## otherwise H-passivated Si(110) surface, reaction SiHCl3(g) → SiHCl2* + Cl* (dissociative adsorption) at two bonded surface atoms (bare Ge and bare Ge), lateral cell area of 1.25 nm²
transition-state theory on r2SCAN+rVV10 results
remark: this method missed its lab check on barriers
log10 k_ads→TS (k in s⁻¹) at 800 °C: 9.7
log10 k_ads→TS (k in s⁻¹) at 1000 °C: 10.0